Calculated properties

Crystal, Space group, System, Method, Remark, Energy of formation [eV]
zirconium nitride (ZrN), I4/mmm, "neutral vacancy on the N sublattice (VN), Zr-rich chemical potentials, 32 atoms per supercell, biaxial ε∥ = -0.75% in (001)", DFT-PBE, -, -0.4
Ga₃Al₅As₈, P3m1, "neutral O at an interstitial site (Oᵢ), pure-element reservoirs, 48-atom supercell", DFT (LDA), doubtful: it includes the strain energy of another functional's geometry, -2.0
La2LuYO6, Pm, "neutral La interstitial, 30-atom cell, from the pure elements", SevenNet-l3i5 (machine-learned potential), -, 4.7
Sc₃AlInN₅, Cm, "neutral vacancy on the N sublattice (VN) (site 3 of 5), pure-element reservoirs, 30-atom supercell", MACE-MPA-0+D3(BJ) (machine-learned potential), -, 2.9
KFe₂As₂, I4/mmm, "neutral vacancy on the K sublattice (VK), pure-element reservoirs, 25-atom supercell", DFT (LDA), -, 1.9
Ta₂F, Fmmm, "neutral vacancy on the Ta sublattice (VTa), supercell size: 36 atoms, chemical potential limit: Ta-rich", r²SCAN+rVV10, doubtful: it includes the strain energy of another functional's geometry, 1.5
Al₅PAs₄, I-4, "neutral vacancy on the Al sublattice (VAl) (next to 4 As), pure-element reservoirs, 30-atom supercell", PET-OMat-S (machine-learned potential), -, 4.1
In₂Ga₈As₅Sb₅, P1, "neutral vacancy on the As sublattice (VAs) (site 2 of 5), pure-element reservoirs, 40-atom supercell", WC, doubtful: it includes the strain energy of another functional's geometry, 2.5
Nb₂MoN₃, Cmcm, "neutral C at an interstitial site (Cᵢ), pure-element reservoirs, 36-atom supercell", DFT (LDA), -, 4.6
Mg₁₇Tl₆Al₆, C2, "neutral vacancy on the Mg sublattice (VMg) (site 7 of 9), pure-element reservoirs, 29-atom supercell", PET-OMat-S (machine-learned potential), -, 0.1
dicalcium germanide (Ca₂Ge), Fm-3m, "neutral Ca interstitial (Caᵢ), supercell size: 48 atoms, chemical potential limit: Ge-rich", DFT (r2SCAN), -, 2.0
Sc3InN4, P4/mmm, "neutral Sc vacancy (site 2 of 2), 32-atom cell, from the pure elements", DFT-PBE, doubtful: it includes the strain energy of another functional's geometry, 9.0